Simulation summary

Formula, Space group, System, Method, Remark, Atomic volume [Å3/atom]
CoFeIr₄Mo₂, "Pmmm, no. 47", "m/n superlattice, m = 2, n = 2", HSE06, -, 13
Ba₈GeP₂Pb, "P4/mmm, no. 123", "m/n superlattice, m = 2, n = 2", HSE06, -, 42
AsBiCs₃K₂Rb, "P3m1, no. 156", "m/n superlattice, m = 1, n = 1", HSE06, -, 49
Ta4V2FeRu, P4/mmm, 2 + 2 superlattice, r²SCAN, doubtful, 15
BiClSe, "P6₃mc, no. 186", -, optPBE-vdW, -, 31
Cr₄HfTa, "F4̄3m, no. 216", -, GGA-PBEsol, -, 14
AlSiTa, "Pmn2₁, no. 31", "m/n superlattice, m = 2, n = 2", GGA-PBEsol, -, 15
Ag₂Cd₂LaP₄Sc, "P3m1, no. 156", "m/n superlattice, m = 2, n = 2", BEEF-vdW, -, 21
Na₂SSeSr, "P3m1, no. 156", "m/n superlattice, m = 1, n = 1", GGA-PBEsol, -, 26
AsBiHg₄Sr, "R3̄m, no. 166", "m/n superlattice, m = 2, n = 2", r²SCAN, -, 28
AsMo, "I4₁md, no. 109", -, r²SCAN, -, 16
O₄TiZr, "Pmn2₁, no. 31", "m/n superlattice, m = 2, n = 2", rigid-ion Morse (force field), -, 13